DFT results

According to r²SCAN+SOC, LaMg$_4$Zn$_3$ (P4/mmm, tetragonal) has a DOS within ~0.2 eV of E$_F$ of 0.646 states/eV per atom. According to DFT-PBEsol, Nb$_2$W (I4/mmm, tetragonal) has a DOS within ~0.2 eV of E$_F$ of 0.942 states/eV per atom and an average Fermi velocity of 5.456 10⁵ m/s.